Simulation summary

| crystal | symmetry | method | mean Bader basin volume (Rb) [Å³] | mean Bader basin volume (Ni) [Å³] | mean Bader basin volume (Br) [Å³] | mean Bader basin volume (Cl) [Å³] |
|---|---|---|---|---|---|---|
| NiRb2Br4Cl2 | I4/mmm, No. 139 | r²SCAN+U+rVV10 | 26.1 | 9.6 | 32.3 | 28.8 |